[DFT (PBEsol)] NaYCoWO₆ (P2₁, monoclinic), neutral missing Y atom (V_Y), 40-atom supercell, referenced to the pure elements (remark: doubtful): formation energy = 7.96 eV
[PBEsol+D3(BJ)] Cd6HgSe7 (R3m), neutral Se vacancy (site 4 of 7), 42-atom cell, from the pure elements (remark: doubtful: it includes the strain energy of another functional's geometry): formation energy = 3.17 eV
[DFT-LDA] La5CSe4 (I4), neutral La interstitial, 40-atom cell, from the pure elements (remark: doubtful: it includes the strain energy of another functional's geometry): formation energy = 2.28 eV
[TM] Sc₆RuBi₂ (P6̄2m, hexagonal), neutral missing Sc atom (V_Sc) (12-fold site), 27-atom supercell, referenced to the pure elements (remark: doubtful: it includes the strain energy of another functional's geometry): formation energy = 2.35 eV
[AM05] In₄Al₄P₅Sb₃ (Pm, monoclinic), neutral Sb-on-P antisite (Sb_P) (site 5 of 5), 64-atom supercell, referenced to the pure elements (remark: doubtful: it includes the strain energy of another functional's geometry): formation energy = 0.71 eV
[DFT (r2SCAN)] ScHf₂NbO₈ (I4̄, tetragonal), neutral missing Hf atom (V_Hf) (4-fold site), 24-atom supercell, referenced to the pure elements: formation energy = 16.88 eV
[DFT (r2SCAN)] Hf₃SiC (Cmcm, orthorhombic), neutral missing C atom (V_C), 30-atom supercell, referenced to the pure elements: formation energy = 2.64 eV
[PET-OMAD-S (machine-learned potential)] Sr₂Au₃Ga (Pmm2, orthorhombic), neutral missing Au atom (V_Au) (next to 3 Au), 24-atom supercell, referenced to the pure elements: formation energy = 1.13 eV
[AM05] Sc₃Ir₂NiSn₃ (P31m, trigonal), neutral missing Sn atom (V_Sn), 27-atom supercell, referenced to the pure elements (remark: doubtful: it includes the strain energy of another functional's geometry): formation energy = 3.11 eV
[DFT (r2SCAN)] MnRh3Zn4 (P4/mmm), neutral Mn-on-Zn antisite (next to 8 Rh and 6 Zn), 32-atom cell, from the pure elements: formation energy = -0.04 eV
[PET-MAD-S 1.6 (machine-learned potential)] SrRhIrGe₂ (I4̄m2, tetragonal), neutral missing Rh atom (V_Rh), 25-atom supercell, referenced to the pure elements: formation energy = 1.67 eV
[DFT (PBEsol)] Ra₂ZnTeO₆ (Fm3̄m, cubic), neutral missing Ra atom (V_Ra), 30-atom supercell, referenced to the pure elements: formation energy = 9.18 eV
[DFT (r2SCAN)] Sc₂Pt₃Al (R3̄m, rhombohedral), neutral O in an interstitial position (Oᵢ), 24-atom supercell, referenced to the pure elements: formation energy = -3.11 eV
[hybrid DFT (HSE06)] V₂PdCu (P4/mmm, tetragonal), neutral missing Cu atom (Va_Cu), 32-atom supercell, referenced to the pure elements (remark: doubtful: it includes the strain energy of another functional's geometry): formation energy = 1.92 eV
[hybrid DFT (HSE06)] FeAlF₆ (P3̄1c, trigonal), neutral missing Fe atom (V_Fe), 48-atom supercell, referenced to the pure elements (remark: doubtful: it includes the strain energy of another functional's geometry): formation energy = 14.67 eV
[r2SCAN+D4] CaB₂S₄ (Cc, monoclinic), neutral missing S atom (V_S) (site 2 of 4), 42-atom supercell, referenced to the pure elements (remark: doubtful: it includes the strain energy of another functional's geometry): formation energy = 3.43 eV